DFT results

When AgGa15O16F16 (space group P2) is calculated with r2SCAN+rVV10, the net magnetic moment μ is 0.0 μB/atom.